Within DD-PBE0, interstitial H in loosely packed, low-density amorphous InGaZnO4 (5.24 g/cm³) (remark: a learned potential made the glass; not checked against measurements; some of its traps are shallow in r2SCAN, and may ionise in a larger cell) is found to have a standard deviation over sites of the Fermi level at which charge states +1 and -1 have equal formation energy of 0.24 eV and a SD of the (+1/-1) CTL over sites, with any downhill hop taken in both charge states of 0.22 eV.
ZrO2:C (Pca2₁, C on 6.25% of cation sites) (stress-free, one quasi-random Zr30C2O64 cell) was studied in DFT-r2SCAN (remark: not checked against measurements), where its average ion-clamped dielectric constant ε∞ equals 4.87.
Within one-shot HSE06 on r2SCAN+rVV10 orbitals and geometries, an unsupported c-HfO2(111) film (P-43m, 5 cation layers) (with 2 × (O replaced by NH) on each face per 44 Å² cell) (remark: not checked against measurements; the film left that phase as it relaxed, and what it became depends on the search) is found to have a surface excess energy per unit area, averaged over the top and bottom surfaces and referenced to the crystal and free NH3 and H2O at 0 K of 1.662 J/m2 and a total energy referenced to the monoclinic (P21/c) bulk crystal and isolated NH3 and H2O at T = 0 K of 645.4 meV per cation.
Within r2SCAN+SOC, D022 Ga3Hf (r2SCAN structure) is found to have a resistivity–mean free path product for transport along a, constant-λ approximation of 14.6 ×10⁻¹⁶ Ω m², a c-axis ρ₀λ figure of merit in the constant-mean-free-path approximation of 16.3 ×10⁻¹⁶ Ω m² and a resistivity-mean free path product ρλ in the constant-λ approximation (from the orientationally averaged conductivity) of 15.1 ×10⁻¹⁶ Ω m².
Within DFT-PBEsol, rutile-structured TiO2 with 2 yttrium substituted for titanium and 1 missing oxygen atom per 8 formula units (lowest arrangement found, (101) film clamped to the lattice of RuO2, space group P1, the ideal rutile cell's axes) (remark: the same calculation in r2SCAN+rVV10 missed its lab check; the rutile cell is partly reconstructed; the cell is polar, so this may be a frozen ferroelectric's response; r2SCAN+rVV10 missed a lab check of how strain shifts anatase's soft mode; undoped rutile TiO2 comes out much too soft) is found to have an a-axis soft-mode frequency of 85 cm-1, a frequency of the soft mode polarized along b of 85 cm-1, a frequency of the c-polarised soft phonon of 85 cm-1, a fraction of the a-axis ionic permittivity due to the soft mode of 0.12, a soft-mode fraction of the ionic dielectric constant along b of 0.17 and a c-axis soft-mode contribution normalized to the c-axis ionic dielectric constant of 0.41.
Within DFT (LDA), m-ZrO2 (space group P21/c) with substitutional La at 12.5% and Si at 6.25% of cation sites plus charge-compensating vacancies at 3.12% of O sites (stress-free, one quasi-random Zr26La4Si2O62 cell) (remark: not checked against measurements) is found to have an average ion-clamped dielectric constant ε∞ of 5.04.
The reaction O-H* + Ru(tmm)(CO)3 → O-Ru(CO)3(tmm·H)* (Ru(tmm)(CO)3 = tricarbonyl(trimethylenemethane)ruthenium) at a full inhibitor layer of methanesulfonic acid (bound by MeSO3H + OH* → CH3SO3* + H2O; 3.4 per nm²), less one molecule per cell, on amorphous SiO2 with 4.1×10¹⁴ OH/cm² (1.45 nm² cell, gas at 10 Pa) was studied in transition-state theory on rev-vdW-DF2//r2SCAN+rVV10 (remark: not checked against measurements; from a constrained structure, not a true saddle; one patch of a glass that a learned potential made; the product can fall back, so it assumes a further step that takes 1 s; the slab has a lower form; with estimated vibrations), where its log10 of net reaction events per site per second at 150 °C, disregarding competing reactions equals -16.9, its log10 of net reaction events per site per second at 250 °C, disregarding competing reactions equals -16.4 and its log10 of net reaction events per site per second at 350 °C, disregarding competing reactions equals -16.1.
Within DFT-HSE06, polar orthorhombic (Pca21) Hf0.5Zr0.5O2 with Al on 3.12% of the cation sites and F on 1.56% of the anion sites (stress-free, one quasi-random Zr16Hf15AlO63F cell, single domain, axis 1 the long one and 3 along the polarization as counted from fluorite) (remark: not checked against measurements) is found to have an elastic tensor component C44 of 90 GPa, an elastic tensor component C55 of 79 GPa and an elastic tensor component C66 of 119 GPa.
Within rev-vdW-DF2, the decomposition of surface-bound CH3CHCHC to surface-bound CH2CHCHC and hydrogen adatom on Rh(111) is found to have a C–H distance in the transition state, breaking bond of 1.16 angstrom, a transition-state imaginary-mode wavenumber with immobile slab atoms, sign dropped of 171 cm-1, a net Bader charge on the adsorbate in the activated complex of -0.30 e and a change in forward activation energy on including zero-point energy of -0.05 eV.
An ordered monolayer of the sulfonic acid C10H5F17O3S (R-SO3H → RSO3* + H*, R = 1H,1H,2H,2H-perfluorodecyl, H* on a surface anion) on bare Cu2O(111) (3.23 molecules per nm², 1 per cell) was studied in optB88-vdW on rev-vdW-DF2 geometries (remark: not checked against measurements; a non-stoichiometric surface may be more stable; includes a rearrangement of the surface), where its monolayer formation energy per molecule from the uncoated substrate and the vapor (negative values favorable) equals -3.54 eV.
An In atom (bonded to 6 O; 3.75 Å from the defect) at an O vacancy (charge +2; the missing O was bonded to 4 In; nearest metals In at 2.2 Å, In at 2.2 Å, In at 2.7 Å, In at 3.4 Å and In at 3.7 Å) in amorphous InGaZnO_x (In/Ga/Zn molar ratio 4/1/1) was studied in DFT-r2SCAN (remark: not checked against measurements; a learned potential made the glass; includes a lasting rearrangement of the glass; without the cell's charged background, about 0.2 eV higher per unit of positive charge; with the core hole its sign may differ), where its In 1s binding energy shift in the initial-state approximation, relative to the In mean in the pristine film equals -0.62 eV and its change in the atom's initial-state In 1s binding energy on introducing the defect equals -0.04 eV.
Within r2SCAN-D4//ωB97X-D3(BJ), gaseous ZrH2⁻ (doublet, anion of: zirconium dihydride) is found to have a ΔEel(doublet → quartet) of 0.00 eV.